{"compound": "strontium magnesium silver germanide SrMgAg₂Ge", "space_group": "Imm2", "method": "r²SCAN", "reflectance (450 nm) [%]": 57, "reflectance (550 nm) [%]": 52, "reflectance (633 nm) [%]": 51, "reflectance (650 nm) [%]": 52}
{"compound": "gold rhodium telluride AuRhTe₄", "space_group": "C2/m", "method": "r2SCAN+rVV10", "states at the Fermi level per eV per atom of its element (Au 5d)": 0.10, "states at the Fermi level per eV per atom of its element (Rh 4d)": 0.23, "states at the Fermi level per eV per atom of its element (Te 5s)": 0.019, "states at the Fermi level per eV per atom of its element (Te 5p)": 0.36}